Q: What does DFT-PBEsol give for BaSr2O3 (P-3m1)?
A: The bulk modulus is 87 GPa.